We ran PBEsol on HSE06 geometries on Al on Ga's site next to Li on Ga's site in wurtzite GaN (P63mc) (charge 0, spin 1, about C1 symmetry, nucleus: Ga with 4 N at 1.93 to 1.95 Å, 1.95 Å from the atom with the most spin, the lower in isotropic coupling's size of 2 such) (remark: the isotropic part lacks core polarization) and found that its isotropic ⁶⁹Ga hyperfine coupling a is -35.4 MHz and its axial ⁶⁹Ga hyperfine coupling b (A∥ = a + 2b) is -1.01 MHz.